Calculated properties

Calculations on the (11-22) surface plane of La5Ge3C [P6_3/mcm, #193] with r2SCAN yield a surface energy of 0.80 J/m². With r2SCAN, we obtain for Co5Al4P2 [P-3m1, #164] (remark: the magnetic order is undecided) a largest atomic moment of 0.96 μB, a magnetisation of 0.00 T, a size of the spin polarisation at Fermi level of 0.00 % and a lead of parallel spins over the best other order of -3 meV per magnetic atom. Calculations on Tb4ReGa12 [Im-3m, #229] with r2SCAN yield a volume of 18.6 Å³ per atom. With r²SCANh, we obtain for PbCu16Cd8Si8Te7S24 [Cm, #8] a formation energy of -0.52 eV per atom. Calculations on Ni2Cu4Sn5 [C2/c] with LDA yield a density of 8.96 g/cm³, an energy above competing phases of 10 meV/atom and a states at Fermi level of 0.33 per eV per atom. Calculations on PbLu6Y5O18 [Pm, #6] with r2SCAN yield a volume of 14.6 Å³ per atom. With r2SCAN, we obtain for Hf3Zr4TaC4N4 [I4/mmm, #139] a density of 10.18 g/cm³, an energy above competing phases of 21 meV/atom, a cohesive energy of 7.70 eV/atom and a states at Fermi level of 0.25 per eV per atom. Calculations on the (021) surface plane of Ti3Ta5Ir8Cu3Si8 [Amm2, #38] with r2SCAN (remark: may be polar) yield a surface energy of 2.05 J/m². With r²SCAN+rVV10, we obtain for the (210) surface plane of Mg2Cd2Te3Se [C2, #5] a surface energy of 0.45 J/m². Calculations on the point defect H_{i} in Ta7MoN8 [P-62m, #189] with r2SCAN yield a binding energy of one added H atom of -0.94 eV, a volume that one added H atom takes up of 1.8 Å³ and a change of the cell's net moment with one H atom added of 0.00 μB. With r2SCAN, we obtain for the (100) surface plane of RbAgMgSnO4 [P2_1/c, #14] a surface energy of 0.49 J/m². Calculations on AgAuInGaO4 [P2_1/m, #11] with HSE06 yield a formation energy of -1.10 eV per atom.